DFT results

According to r2SCAN+rVV10, WAg8Sb7S8 [Cm, no. 8] has a largest local moment of 1.22 μ_B, a volume magnetization μ_0M of 0.00 T and an E(lowest non-FM order) − E(FM) of -24 meV per magnetic atom.

At the r2SCAN level, rhombohedral Ni7Pr2 (remark: 4f moments left out) shows a largest local moment of 0.49 μ_B, a volume magnetization μ_0M of 0.15 T, a magnitude of the spin polarisation P at the Fermi energy of 44 % and an E(lowest non-FM order) − E(FM) of 30 meV per magnetic atom. Measurements on Ni7Pr2 (phase not stated) find a saturation moment per atom of 0.484 μB (probably not fully saturated).

According to r2SCAN, IrMn2 [I4/mmm, no. 139] has a largest local moment of 3.71 μ_B, a volume magnetization μ_0M of 0.00 T, a magnitude of the spin polarisation P at the Fermi energy of 0.00 % and an E(lowest non-FM order) − E(FM) of -416 meV per magnetic atom.

According to r2SCAN, Ac6PuO12 [R-3] (remark: the magnetic order is undecided) has a largest local moment of 2.12 μ_B, a volume magnetization μ_0M of 0.07 T and an E(lowest non-FM order) − E(FM) of 0.0 meV per magnetic atom.

According to r2SCAN, FeCo3La4O12 [P-1, no. 2] has a largest local moment of 3.73 μ_B, a volume magnetization μ_0M of 0.00 T and an E(lowest non-FM order) − E(FM) of -9 meV per magnetic atom.

According to r2SCAN, NiPr2BaO5 [Immm, no. 71] (remark: 4f moments left out) has a largest local moment of 1.55 μ_B, a volume magnetization μ_0M of 0.00 T and an E(lowest non-FM order) − E(FM) of -79 meV per magnetic atom.

According to r2SCAN, half-Heusler BiPdGd has a largest local moment of 7.07 μ_B, a volume magnetization μ_0M of 0.00 T and an E(lowest non-FM order) − E(FM) of -9 meV per magnetic atom.

At the r2SCAN+rVV10 level, GdCa2O3 [Immm, no. 71] shows a largest local moment of 6.96 μ_B, a volume magnetization μ_0M of 0.00 T, a magnitude of the spin polarisation P at the Fermi energy of 0.00 % and an E(lowest non-FM order) − E(FM) of -15 meV per magnetic atom.

At the r2SCAN level, Ga8FeZr2 [P4/mmm, no. 123] shows a largest local moment of 1.58 μ_B, a volume magnetization μ_0M of 0.00 T, a magnitude of the spin polarisation P at the Fermi energy of 0.00 % and an E(lowest non-FM order) − E(FM) of -58 meV per magnetic atom.

At the HSE06 level, AlNi8Gd7O16 [P-1, no. 2] (remark: the magnetic order is undecided) shows a largest local moment of 6.87 μ_B, a volume magnetization μ_0M of 0.98 T and an E(lowest non-FM order) − E(FM) of -5 meV per magnetic atom.

At the r2SCAN+U level, NaFeAs2O7 [C2] shows a largest local moment of 4.05 μ_B, a volume magnetization μ_0M of 0.00 T and an E(lowest non-FM order) − E(FM) of -18 meV per magnetic atom.

According to r2SCAN+U, V3KO7 [Pmmn, no. 59] has a largest local moment of 0.67 μ_B, a volume magnetization μ_0M of 0.00 T and an E(lowest non-FM order) − E(FM) of -1 meV per magnetic atom.

At the revTPSS level, Al4Mn3 [I4/mmm, no. 139] (remark: the magnetic order is undecided) shows a largest local moment of 0.99 μ_B, a volume magnetization μ_0M of 0.07 T, a magnitude of the spin polarisation P at the Fermi energy of 31 % and an E(lowest non-FM order) − E(FM) of 4 meV per magnetic atom.

At the r2SCAN level, Nd2CoGe2 [C2/m] (remark: 4f moments left out) shows a largest local moment of 1.49 μ_B, a volume magnetization μ_0M of 0.08 T, a magnitude of the spin polarisation P at the Fermi energy of 9 % and an E(lowest non-FM order) − E(FM) of -22 meV per magnetic atom.

According to r2SCAN, Ni3Zn2SbO8 [R-3m, no. 166] has a largest local moment of 1.41 μ_B, a volume magnetization μ_0M of 0.00 T, a magnitude of the spin polarisation P at the Fermi energy of 0.00 % and an E(lowest non-FM order) − E(FM) of -8 meV per magnetic atom.

According to r2SCAN+U+rVV10, VHf4O8 [C2/m, no. 12] (remark: the magnetic order is undecided) has a largest local moment of 2.04 μ_B, a volume magnetization μ_0M of 0.17 T, a magnitude of the spin polarisation P at the Fermi energy of 16 % and an E(lowest non-FM order) − E(FM) of 2 meV per magnetic atom.